We ran transition-state theory on HSE06-D3(BJ)//r2SCAN+rVV10 on the reaction [C6H5N]H* + Ru(EtCp)2 → [C6H5N]Ru(EtCp)* + EtCpH (Ru(EtCp)2 = bis(ethylcyclopentadienyl)ruthenium) at a full inhibitor layer of aniline (bound by aniline + OH* → C6H6N* + H2O; 3.6 per nm²) on wurtzite CoO(0001) with 5.7 bridging OH per nm² (a model of native cobalt oxide) (1.40 nm² cell, gas at 10 Pa) (remark: not checked against measurements; from a constrained structure, not a true saddle; the final products' energy is unknown; with estimated vibrations) and found that its log10 of the net rate per site in s⁻¹, ignoring competing reactions (150 °C) is -63.8, its log10 of the net rate per site in s⁻¹, ignoring competing reactions (250 °C) is -51.8 and its log10 of the net rate per site in s⁻¹, ignoring competing reactions (350 °C) is -43.6. We ran CCSD(T)//ωB97X-D3(BJ) on the reaction S₂F₂(g) + e⁻ → SSF(g) + F⁻(g) (parent molecule: disulfur difluoride) (remark: not checked against measurements) and found that its thermochemical threshold energy at 0 K is -0.24 eV. When a 2-atom Ta cluster on a θ-TaN(0001) slab whose next N plane is replaced entirely by NH (lowest form found, including any reaction with the surface) is calculated with DFT (PBEsol) (remark: the same calculation in r2SCAN+rVV10 missed its lab check; it reacts with the surface, and a lower structure may well be missing; an idealized termination), the binding energy per atom against isolated adatoms (positive if bound) is 0.36 eV, the energy per atom relative to the bulk metal is -0.38 eV and the binding energy per atom against free atoms (positive if bound) is 9.32 eV. We ran LAK on epsilon-NiIn [P6/mmm] (r2SCAN structure) and found that its mean Fermi velocity is 7.44 ×10⁵ m/s.